Computed values

Calculations on a sheet of La2SeSTe4 [Amm2] (1 layer) with r²SCAN+D3(BJ) yield a density of states within about 0.2 eV of the Fermi energy of 0.161 states/eV per atom.

Calculations on triclinic Au6HfMg5 [P-1, No. 2] with DFT-HSE06 yield a density of states within about 0.4 eV of the Fermi energy of 0.309 states/eV per atom.

Calculations on tetragonal IrFe3 [P4/mmm, No. 123] with DFT-r2SCAN yield a density of states within about 0.4 eV of the Fermi energy of 0.456 states/eV per atom, a spin polarization ratio near the Fermi energy of -29.34 % and a highest spin moment of any atom of 3.078 Bohr magnetons.

With DFT (LDA), we obtain for a free-standing 2D crystal of monoclinic PdPtSe4 [C2/m, No. 12] (1-layer-thick film) a cleavage energy of 0.60 J m⁻².

With r²SCAN+rVV10, we obtain for trigonal Ga2Mn2Se5 [P-3m1, No. 164] (remark: not the ground state) a ΔEf of -0.79 eV/atom.

With BEEF-vdW, we obtain for monoclinic ordered Zr0.5Ti0.5Se2 [P2/m, No. 10] a density of states within about 0.4 eV of the Fermi energy of 0.272 states/eV per atom.

With BEEF-vdW, we obtain for neutral N(i) in tetragonal Ir2MnMo [P4/mmm, No. 123] (32 atoms per supercell) (remark: doubtful) a total spin moment per cell of 8.414 Bohr magnetons.

With AM05, we obtain for chalcopyrite CdGeP2 [I-42d, No. 122] a calculated maximum gap around the Fermi energy of 0.831 eV and a calculated occupied-unoccupied gap of 0.831 eV. When it is measured, the band gap is 1.8 eV (0 K).

With DFT-PBEsol, we obtain for the (010) surface plane of monoclinic KCl2 [C2/m, No. 12] (film 10.8 angstroms in thickness) a surface formation energy of 0.31 J m⁻².

Calculations on the (11-20) surface plane of rhombohedral Zn3BeS2Se2 [R3m, No. 160] (film 9.5 angstroms in thickness) with DFT-HSE06 yield a mean NN distance of 2.256 Å, a height difference between the highest and lowest nuclei in the film of 8.393 Å and a minimum distance between any two atoms of 2.004 Å.

With DFT-PBEsol, we obtain for hexagonal Zn3Ag4 [P6/mmm, No. 191] a density of states within about 0.4 eV of the Fermi energy of 0.321 states/eV per atom.

Calculations on neutral V(P) in trigonal Ac2PH2Br [P-3m1, No. 164] (24-atom supercell, referenced to the pure elements) with DFT-PBEsol yield a defect formation energy of 3.94 eV.

Calculations on Ag(Ga) in rhombohedral perovskite GaLaO3 (1 of 8 replaced) with DFT-r2SCAN yield a substitution energy of 6.30 eV.

Calculations on monoclinic PdTi2Si2 [C2/m, No. 12] with DFT-PBEsol yield a density of states within about 0.4 eV of the Fermi energy of 0.612 states/eV per atom.

Calculations on orthorhombic PdRbCsSe2 [Imm2, No. 44] with vdW-DF-cx yield a calculated direct band gap of 1.312 eV.

Calculations on orthorhombic Zn5Sc6Si [Cmmm, No. 65] with DFT-r2SCAN yield an atomic volume of 18.2 Å^3/atom.

Calculations on the (010) surface plane of monoclinic Zn3BeSeTe3 [Cm, No. 8] (film 6.2 angstroms in thickness) with DFT-r2SCAN yield a conduction band minimum below the vacuum level of 3.43 eV.

Calculations on Y(Zr) in tetragonal Ni2ZrSi2 [I4/mmm, No. 139] (1 of 5 replaced) with DFT-PBEsol yield a density of states within about 0.4 eV of the Fermi energy of 0.606 states/eV per atom.

With r²SCAN+SOC, we obtain for the (11-20) surface plane of trigonal ZrHfC [P3m1, No. 156] (film 8.2 angstroms in thickness) a calculated energy gap of 0.00 eV.

Calculations on a sheet of Cu2MoCl6 [R-3] (2 layers) with DFT (LDA) yield a work function Φ of 5.91 eV.

Calculations on Pd2Bi [Cmc21] with DFT-r2SCAN yield a density ρ of 12.26 g/cm^3, a mean NN distance of 2.754 Å, a unit cell dimension a of 3.514 Å, a lattice constant b of 18.23 Å, a lattice parameter c of 7.134 Å and a mean Bi–neighbor distance (6 nearest neighbors) of 2.795 Å.

With HSE03, we obtain for the (001) surface plane of tetragonal AuTi2 [I4/mmm, No. 139] (film 16.7 angstroms in thickness) a calculated energy gap of 0.00 eV.

With DFT-HSE06, we obtain for a neutral Cr vacancy (site 2 of 3) in TlCr5S8 [C2/m] (28-atom cell, from the pure elements) (remark: not the ground state; doubtful: it includes the strain energy of another functional's geometry) a defect formation energy of 5.15 eV.

With DFT-PBEsol, we obtain for monoclinic ScY7O12 [Pm, No. 6] a maximum phonon frequency at Γ (simulation cell) of 594.1 cm⁻¹.

Calculations on a neutral Sc vacancy in Sc3Ru3Ge2Si [P-62m] (27-atom cell) with r²SCAN+rVV10 yield a density of states within about 0.4 eV of the Fermi energy of 0.425 states/eV per atom.

With DFT-r2SCAN, we obtain for orthorhombic Pd3S [Cmcm, No. 63] a density of states within about 0.2 eV of the Fermi energy of 0.345 states/eV per atom.

Calculations on Mn3Co [Fm-3m] with MEAM (force field) yield a longitudinal sound speed in the polycrystalline material of 5.103 km s⁻¹, a vt (polycrystal) of 2.148 km s⁻¹ and a ΘD (elastic) of 317.2 K.

With DFT (LDA), we obtain for a free-standing 2D crystal of monoclinic ReWTaS6 [Cm, No. 8] (N = 2 layers) a calculated energy gap of 0.81 eV.

With DFT-r2SCAN, we obtain for P substituting for N (next to 6 Nb) in TiNb2N3 [P-6m2] (1 in 12) a substitution energy of 3.17 eV.

Calculations on orthorhombic Al6Co5Ru [Cmmm, No. 65] with SevenNet-0 (machine-learned potential) yield a bulk modulus K of 195 GPa.

With DFT-r2SCAN, we obtain for trigonal MoHfN [P3m1, No. 156] a density of states within about 0.4 eV of the Fermi energy of 0.351 states/eV per atom.

Calculations on the (11-20) surface plane of LiNbO3-type TiMgO3 [R3c, No. 161] (film 10.1 angstroms in thickness) with rigid-ion Morse (force field) yield a surface formation energy of 1.84 J m⁻².